DFT results

Task: estimate the PBE0-D3(BJ) result for the gas-phase reaction Hf(MeCp)2Me(OMe) + NH3 → Hf(MeCp)Me(NH2)(OMe) + MeCpH.
Answer: size of the imaginary frequency along the reaction coordinate at the transition state 754 cm-1, length of the N-H bond being cleaved at the first-order saddle point 1.497 angstrom, length of the Hf-C bond being cleaved at the first-order saddle point 3.953 angstrom, d_TS(C-H), forming bond 1.269 angstrom and d_TS(Hf-N), forming bond 2.160 angstrom

Q: What does transition-state theory on r2SCAN+rVV10 give for the reaction SiMe(NMe2)3 → C7H20N3Si* + H* (by C-H scission; SiMe(NMe2)3 = tris(dimethylamino)(methyl)silane) on clean W(110) (1.13 nm² cell, gas at 10 Pa) (remark: this method missed its lab check on sticking probabilities; a lower path may exist; with estimated vibrations)?
A: The log10 of the forward prefactor in s⁻¹ at 250 °C, with the adsorbed state as the initial state is 12.4 and the log k (base 10, k in s⁻¹) for the surface reaction from the adsorbed state at 250 °C is 9.2.

Task: estimate the DFT-r2SCAN result for the fcc Cu Σ11 (113)[1-10] symmetric tilt GB with Co at the boundary (substituting for Cu, 3.14 solute atoms per nm²) (remark: the solute's site lies off the boundary plane).
Answer: minimum Co-Cu distance 2.49 angstrom, QTAIM (Bader) atomic charge of the Co solute 0.18 e, segregation-induced normal expansion of the grain boundary, relative to the undecorated boundary 0.01 angstrom and magnetic moment of the Co solute 1.84 Bohr magnetons

Q: What does r2SCAN+rVV10 give for the reaction [C4H6O2]H* + RuO4 → [C4H6O2]ORuO2(OH)* at a full inhibitor layer of butanoic acid (bound by nPrCOOH + NH2* → C4H7O2* + NH3; 4.3 per nm²), less one molecule per cell, on a-Si3N4 surface bearing 4.3 NH2 groups and 4.3 NH groups per nm² (1.16 nm² cell) (remark: one patch of a glass that a learned potential made; the slab has a lower form)?
A: The transition-state Bader charge of the reacting C atom is -0.07 e and the transition-state Bader charge of the reacting H atom is 0.41 e.

Q: What does a collision-limit estimate on r2SCAN-D4//PBE0-D3(BJ) with Lindemann falloff give for the gas-phase reaction NbCl4 → NbCl3 + Cl (remark: not checked against measurements)?
A: The lg(k_upper / s⁻¹) at 300 °C, 100 Pa of N2 is -21.0.

Task: estimate the DFT-HSE06 result for polar orthorhombic (Pca21) Hf0.5Zr0.5O2 with Sr on 3.12% of the cation sites and compensating vacancies on 1.56% of the O sites (stress-free, one quasi-random Zr16Hf15SrO63 cell).
Answer: mean static dielectric constant at fixed strain 23.0, ε_aa(0) at fixed strain, a being the long axis 20.1, static dielectric tensor component ε_22 at constant strain 24.2 and static dielectric tensor component ε_33 at fixed strain, with 3 along the polar axis c 24.7

Task: estimate the r2SCAN+rVV10 on rescaled rev-vdW-DF2 geometries result for outward transport of fluorine atoms at the CoSi2 (111) facet terminated by silicon (2.0 F atoms/nm², from its most stable site up to 2.58 Å deep to that on the surface) (remark: not checked against measurements; the thin clean slab is slightly more stable with its upper planes slid; the saddle leads to a state with a displaced host atom).
Answer: overall classical barrier height (ZPE excluded) 1.08 eV

Task: estimate the transition-state theory on HSE06-D3(BJ)//r2SCAN+rVV10 result for the etch step (*Si)2SiBr2 + HBr(g) → (*Si)SiBr3 + *SiH (HBr breaking the Si-Si back bond; once the site has reacted with 1 HBr) on Si(100)-(2×1), with one Br on each dimer atom (1.18 nm² cell) (remark: r2SCAN+rVV10 missed its lab check on barriers; a lower path may exist; includes the strain of a crowded layer).
Answer: log10 of the rate per empty site in s⁻¹ for gas-phase reactant at 1 Torr crossing the barrier at 25 °C -25.2, log10 of the rate per empty site in s⁻¹ for gas-phase reactant at 1 Torr crossing the barrier at 250 °C -13.4, log10 of the rate per empty site in s⁻¹ for gas-phase reactant at 1 Torr crossing the barrier at 600 °C -7.1, log10 of the rate constant (s⁻¹) from the adsorbed state at 25 °C -20.1, log10 of the rate constant (s⁻¹) from the adsorbed state at 250 °C -6.7 and log10 of the rate constant (s⁻¹) from the adsorbed state at 600 °C 0.4

Task: estimate the ωB97M-V/SMD//B3LYP-D4 result for the B-O bond-breaking reaction in wet etching of borosilicate glass (modeled as a B(OH)2-OSi(OH)3 cluster) by aqueous H3PO4 (3 further explicit waters, etchant at 1 mol/L, associative path) (remark: this method missed its lab check).
Answer: Gibbs free energy of the reactant complex relative to the separated reactants at 25 °C 19.2 kJ mol⁻¹, G(TS1) − G(separated reactants) for B–O formation at 25 °C 36.8 kJ mol⁻¹, relative Gibbs energy of the intermediate adduct (25 °C, separated reactants taken as zero) 32.6 kJ mol⁻¹, relative Gibbs energy of TS2 (B-O cleavage and H transfer, 25 °C, separated reactants = 0) 51.5 kJ mol⁻¹ and free energy of the product complex with respect to the isolated reactants at 25 °C 25.4 kJ mol⁻¹

Q: What does ωB97M-V/SMD//B3LYP-D4 give for the Si(OSiH3)F2-OSiH3 + HF2⁻ + NH4⁺ reaction (aqueous, Si-O cleavage, SiO2 cluster model) (3 further explicit waters, etchant at 1 mol/L, its parts already together, associative path) (remark: this method missed its lab check)?
A: The free energy of the product complex with respect to the isolated reactants at 25 °C is -6.6 kJ mol⁻¹.

Task: estimate the DFT-r2SCAN result for a substitutional P impurity at the O site (PO) in α-quartz germanium dioxide.
Answer: local magnetic moment on the P atom in charge state +4, within its PAW sphere 0.24 Bohr magnetons and local magnetic moment on the P atom in charge state 0, within its PAW sphere 0.39 Bohr magnetons

Task: estimate the B2GP-PLYP-D3(BJ)//ωB97X-D3(BJ) result for the gas-phase dissociative ionization e⁻ + GeCl4(py) → GeCl3(py) + Cl⁺ + 2 e⁻ (py: pyridine) (remark: not checked against measurements).
Answer: thermochemical threshold at 0 K 16.18 eV

Task: estimate the DFT-r2SCAN result for the (5,3) triple Shockley-type stacking fault on the (0001) plane of silicon carbide (space group #186) (4H polytype, Zhdanov numbers counted towards the Si face) (remark: not checked against measurements).
Answer: planar fault energy -2.7 mJ/m²

Task: estimate the a mean-field microkinetic model on optB88-vdW//rev-vdW-DF2 (worse than guessing on published processes) result for TaSi2-on-TaSi2(10-12) thermal ALD (Si-terminated starting surface, Ta(CH3O)5 pulse, then SiCl4 pulse, then H2 pulse) (doses: 10 Pa for 2 s then 100 Pa for 10 s then 100 Pa for 10 s, with 5 s purges) (remark: this model missed its lab check; growth from the precursor alone may be false; the model has no sink for the precursor's carbon, so any that stays limits growth; saturation is unsure, as dense layers rebuild the surface; no growth of TaSi2, with solid C favoured; that may be false, as this functional puts deposition too far uphill; not yet steady).
Answer: net Si atom uptake per ALD cycle at 200 °C 0.00 atoms/nm², net Ta atom uptake per ALD cycle at 200 °C 0.00 atoms/nm², net Si atom uptake per ALD cycle at 300 °C 0.016 atoms/nm² and net Ta atom uptake per ALD cycle at 300 °C 0.0081 atoms/nm²

Task: estimate the DFT-PBEsol result for an isolated Cu atom on Rh(111) precovered with 1/4 monolayer of C (remark: the added element's arrangement is assumed).
Answer: adatom–Rh bond length (shortest) at the lowest-barrier diffusion transition state 2.41 angstrom, adatom height at the transition state of the easiest hop, relative to the clean surface's outermost atom 0.95 angstrom, QTAIM (Bader) charge at the saddle point of the lowest-barrier hop 0.31 e and magnitude of the Hirshfeld atomic spin population N↑ − N↓ of the adatom at the easiest hop's saddle point 0.00 Bohr magnetons

Task: estimate the RPBE//r2SCAN+rVV10 result for a neutral Bi atom on As's site in adsorbate-free c(4×4)β GaAs(001) (1.28 nm² cell) (remark: r2SCAN+rVV10 missed its lab check).
Answer: segregation energy from the eighth atomic layer to the top atomic layer (negative if favourable) -1.4 eV, segregation energy from the eighth atomic layer to the second atomic layer (a fourfold site next to two anions) (negative if favourable) -0.62 eV, segregation energy from the eighth atomic layer to the second atomic layer (a threefold site next to one anion) (negative if favourable) -0.98 eV, segregation energy from the eighth atomic layer to the fourth atomic layer (negative if favourable) -0.25 eV and segregation energy from the eighth atomic layer to the sixth atomic layer (negative if favourable) 0.03 eV

Q: What does harmonic transition-state theory on optB88-vdW//rev-vdW-DF2 give for CH3CH2OH* + F* → CH3CH2O* + HF* over Mo(110) at an F precoverage of 10.7 per nm² (1.12 nm² cell) (remark: the same calculation in rev-vdW-DF2 missed its lab check on clean surfaces' barriers; the layer rearranges into a higher form than its reference, and a lower one may exist; the layer has a lower arrangement that the search missed)?
A: The log10 of the forward rate constant in s⁻¹ at 200 °C, per site at unit coverages is 4.9, the log10 of the forward rate constant in s⁻¹ at 300 °C, per site at unit coverages is 6.5 and the log10 of the forward rate constant in s⁻¹ at 400 °C, per site at unit coverages is 7.6.

Task: estimate the harmonic transition-state theory on rev-vdW-DF2 result for the reaction Zn(C2H5)(acac)* → Zn(C2H5)* + acac* on Ir(111) (acac: acetylacetonate) (remark: this method missed its lab check on barriers).
Answer: log10(k_f/s⁻¹) at 200 °C 9.0, log10(k_f/s⁻¹) at 300 °C 10.2, log10(k_f/s⁻¹) at 400 °C 11.0, lg(k_rev/s⁻¹) at 300 °C, site-normalised, unit coverages 10.2 and log10 of the probability of reaction per surface impingement from the gas at 300 °C 0.0

Task: estimate the r2SCAN+rVV10 result for HCOOH adsorbed on the clean AlN(10-10) surface (coverage 1.08 per nm², reacted: split into CHO2 (on Al) and H (on N), 1 O-H bond opened) (remark: not checked against measurements; other products may be lower).
Answer: reaction energy for chemisorption from the gas, with reaction at the surface (negative = exothermic) -4.36 eV

Q: What does r2SCAN with HSE06 band edges give for P on Si's site in Si2ON2 (space group Cmc21) (remark: the host's gap may be too narrow; this method missed its lab check)?
A: The ε(1-/1+) − E_v is 4.72 eV and the E_c − ε(1-/1+) is 1.90 eV.

Q: What does ωB97M-V/SMD//B3LYP-D4 with 12 explicit outer waters plus a DLPNO-CCSD(T) correction found without them give for [Ga(H2O)6]^3+ + H2NSO3^- <=> [Ga(H2NSO3)(H2O)5]^2+ + H2O (aqueous) (ligand, in any protonation state: sulfamate) (remark: the same calculation in ωB97M-V/SMD missed its lab check; the method's mean absolute error on like measurements is 2.3 log units)?
A: The lg K for complex formation at 25 °C is -0.9.

Q: What does r2SCAN on HSE06 geometries give for a vacancy of Ga next to a vacancy of P in zinc-blende GaP (space group F-43m) (charge +2, spin 1, about Cs symmetry, nucleus: P with 3 Ga at 2.35 to 2.36 Å, 3.67 Å from the atom with the most spin, mean of 2 alike)?
A: The spin-up minus spin-down electron count in the atom's Voronoi cell is 0.390 electrons.

Task: estimate the scalar-relativistic MP2 result for an isolated pair of neutral Fe and Sr atoms (lowest electronic state found, head-on collision, by centre-of-mass energy) (remark: not checked against measurements).
Answer: minimum internuclear distance at a collision energy of 100 eV 1.003 angstrom and minimum internuclear distance at a collision energy of 3000 eV 0.4034 angstrom

Q: What does HSE06 on r2SCAN+rVV10 geometries give for rocksalt GaN co-doped with 8.33% Be on the cation sublattice and 8.33% O on the anion sublattice (stress-free, one quasi-random Ga44Be4N44O4 cell) (remark: this method missed its lab check)?
A: The calculated band gap (counting any defect levels) is 2.21 eV.